Calculations on a surface Al atom (bonded to 6 Ni and 3 Al, and to Cl and Mo of the adsorbate; 0.1 Å above the adsorbate-free surface's top heavy atom) beside reacted MoOCl4 (split into Cl3MoO (on Al and Ni) and Cl (on Al and Ni)) on clean NiAl(110) surface (coverage 1.08 per nm²) with r2SCAN+rVV10 (remark: other products may be lower) yield a shortest Al-Ni bond distance of 2.46 Å, a longest Al–Ni bond of 2.59 Å, a minimum bond distance r_min(Al–Al) of 2.82 Å, a max. Al-Al bond distance of 2.96 Å, an Al–Cl bond length to the adsorbate of 2.39 Å and an Al–Mo bond length to the adsorbate of 3.13 Å.